Simulation summary

formula; system; method; remark; Mo-Si distance (new bond in the first product) [Å]; Mo-Si Mayer bond order (new bond in the first product); Hirshfeld charge on the Mo in the first product [e]
gas-phase silylation MoH2(EtCp)2 + SiH4 → MoH2(EtCp)(SiH3) + EtCpH; EtCpH: 1-ethylcyclopentadiene; ωB97X-D3(BJ); an atom bridges the metal and another atom in the product; 2.33; 1.07; 0.31